Calculated properties

An In atom (bonded to 5 O at 2.08 to 2.27 Å) in amorphous InGaZnO4 of low density (4.75 g/cm³) (defect-free, quenched sample 3) was studied in r2SCAN with semicore states (remark: such values missed their lab check, which had only other elements; a learned potential made the glass), where its C_Q(¹¹⁵In) equals -60 MHz.

An In atom (bonded to 5 O; 3.86 Å from the defect) at an O vacancy (charge 0; the missing O was bonded to 2 In and 2 Zn; nearest metals In at 1.8 Å, Zn at 2.0 Å, Zn at 2.1 Å, In at 2.4 Å and Zn at 3.2 Å) in amorphous 3:1:1 indium-gallium-zinc oxide was studied in LAK on r2SCAN geometries (remark: such values missed their lab check, which had only other elements; a learned potential made the glass; the sign means little, as η is near 1), where its C_Q(¹¹⁵In) equals -207 MHz.

Within DFT (r2SCAN), an In atom (with a share of the trapped electrons; neighbours O at 2.10, 2.19, 2.29 and 2.38 Å; nearest metal Ga at 3.05 Å; 4.1 Å from the defect) at interstitial H (charge -1; as a hydroxyl; nearest metals Zn at 2.3 Å, Ga at 2.4 Å, In at 2.6 Å, In at 2.6 Å and In at 2.9 Å) in amorphous 10:1:1 indium-gallium-zinc oxide (remark: such values missed their lab check, which had only other elements; a learned potential made the glass; it may ionize in a larger cell; metals trap two of the electrons, and in HSE06 such forms are almost never as stable as charge +1; includes a lasting rearrangement of the glass; the sign means little, as η is near 1) is found to have a C_Q(¹¹⁵In) of 317 MHz and an EFG tensor asymmetry of 0.86.

Within HSE06 on r2SCAN geometries, an In atom (neighbours O at 2.04, 2.14, 2.23 and 2.31 Å; H at 1.86 Å; nearest metal In at 3.13 Å; 1.86 Å from the defect) at an O vacancy holding two H (charge 0; as two H on metals; the missing O was bonded to 3 In and 1 Zn; nearest metals In at 2.0 Å, In at 2.2 Å, In at 2.3 Å, Zn at 3.1 Å and Ga at 3.6 Å) in amorphous In-Ga-Zn oxide (In:Ga:Zn = 2:1:1) (remark: such values missed their lab check, which had only other elements; a learned potential made the glass) is found to have a C_Q(¹¹⁵In) of -351 MHz and an EFG tensor asymmetry of 0.28.

Within HSE06 on r2SCAN geometries, an In atom (with a share of the trapped electrons; neighbours O at 2.12, 2.17, 2.17, 2.33 and 2.47 Å; nearest metal In at 3.16 Å; 2.07 Å from the defect) at an O vacancy (charge 0; the missing O was bonded to 3 In and 1 Zn; nearest metals In at 1.7 Å, In at 2.1 Å, Zn at 2.3 Å, In at 2.4 Å and Zn at 3.3 Å) in amorphous 4:1:1 indium-gallium-zinc oxide (remark: such values missed their lab check, which had only other elements; a learned potential made the glass; it may ionize in a larger cell) is found to have a C_Q(¹¹⁵In) of 274 MHz and an EFG tensor asymmetry of 0.61.

An In atom (bonded to 5 O; 2.86 Å from the defect) at interstitial H (charge +1; as a hydroxyl; nearest metals In at 2.4 Å, In at 2.6 Å, In at 2.8 Å, In at 2.9 Å and In at 3.4 Å) in amorphous 3:1:2 indium-gallium-zinc oxide was studied in HSE06 on r2SCAN geometries (remark: such values missed their lab check, which had only other elements; a learned potential made the glass; the sign means little, as η is near 1), where its C_Q(¹¹⁵In) equals 126 MHz.

An In atom (neighbours O at 2.06, 2.07, 2.17 and 2.29 Å; H at 1.77 Å; nearest metal Ga at 3.07 Å; 1.77 Å from the defect) at an O vacancy holding two H (charge 0; as two H on metals; the missing O was bonded to 3 In; nearest metals In at 2.1 Å, In at 2.1 Å, In at 2.1 Å, Ga at 3.2 Å and Zn at 3.7 Å) in amorphous 1:2:1 indium-gallium-zinc oxide was studied in DFT (r2SCAN) (remark: such values missed their lab check, which had only other elements; a learned potential made the glass), where its C_Q(¹¹⁵In) equals -266 MHz and its EFG tensor asymmetry equals 0.74.

An In atom (neighbours O at 2.03, 2.05, 2.15, 2.20 and 2.22 Å; nearest metal In at 3.12 Å; 2.31 Å from the defect) at an O vacancy (charge +2; the missing O was bonded to 4 In; nearest metals In at 1.9 Å, In at 2.3 Å, In at 2.6 Å, In at 2.8 Å and In at 3.0 Å) in amorphous In2O3 was studied in LAK on r2SCAN geometries (remark: such values missed their lab check, which had only other elements; a learned potential made the glass), where its C_Q(¹¹⁵In) equals 231 MHz and its EFG tensor asymmetry equals 0.87.